DFT results

Calculations on La₂TiNiO₆ (space group P4/mmm, #123) with CHGNet 0.3.0 (machine-learned potential) (remark: without LO-TO splitting) yield a highest phonon wavenumber at q = 0 (without LO–TO splitting) of 636 cm⁻¹.
With PBE+D3(BJ), we obtain for WSe₃ (tungsten triselenide) (space group P-42₁m, #113) (remark: without LO-TO splitting) a highest phonon wavenumber at q = 0 (without LO–TO splitting) of 298 cm⁻¹.